First-principles data

crystal; space group; method; DMC cohesive energy [eV/atom]; observed
tellurium(IV) oxide (TeO2); P212121, #19; diffusion Monte Carlo on cohesion (with LDA's fixed nodes); 3.48; TeO2 (P41212): cohesive energy 3.57 eV per atom (heats of formation)
AlB3C3; R-3c, #167; diffusion Monte Carlo on cohesion (with LDA's fixed nodes); 6.38; -
1T-ZrS2; P-3m1; diffusion Monte Carlo on cohesion (with LDA's fixed nodes); 5.76; cohesive energy 5.98 eV per atom (heats of formation)
beta-beryllium monoxide; -; diffusion Monte Carlo on cohesion (with LDA's fixed nodes); 6.08; BeO (hexagonal, P63mc): cohesive energy 6.07 eV per atom (atomization enthalpy at 298 K, thermochemical cycle)
LiBe3BO5; P21, #4; diffusion Monte Carlo on cohesion (with LDA's fixed nodes); 6.00; -
alpha-quartz SiO2; P3221; diffusion Monte Carlo on cohesion (with LDA's fixed nodes); 6.54; cohesive energy 1859 kJ/mol, or 6.4226 eV per atom (α-quartz, 298 K, enthalpy of atomisation from thermochemical data)
KCuMoS4; I-4, #82; diffusion Monte Carlo on cohesion (with LDA's fixed nodes); 3.66; -
LiSbF6; R-3; diffusion Monte Carlo on cohesion (with LDA's fixed nodes); 4.03; -
kyanite (Al2SiO5); -; diffusion Monte Carlo on cohesion (with LDA's fixed nodes); 6.45; -
BNO4; P21/c; diffusion Monte Carlo on cohesion (with LDA's fixed nodes); 4.62; -
triberyllium diphosphide (Be3P2); I41/acd, #142; diffusion Monte Carlo on cohesion (with LDA's fixed nodes); 3.67; -
β-trisilicon tetranitride; P63/m, #176; diffusion Monte Carlo on cohesion (with LDA's fixed nodes); 6.10; Si3N4 (α, P31c): cohesive energy 3993.2 kJ/mol